Mo2Ru3 [P-3m1], at 10 GPa by SevenNet-0 (machine-learned potential) → volume 14.3 Å³ per atom
orthorhombic PtPdGe2 [Pmc2_1], under uniaxial strain of +2% in the [001] direction by PET-OMAD-S (machine-learned potential) → volume 16.0 Å³ per atom
tetragonal BaSrRuO4 [I4mm], biaxial ε∥ = +2%, (001) plane by GGA-PBE → volume 15.4 Å³ per atom
orthorhombic RuW2NbO8 [Cmmm], at 6 GPa by PET-MAD-S 1.6 (machine-learned potential) → volume 10.9 Å³ per atom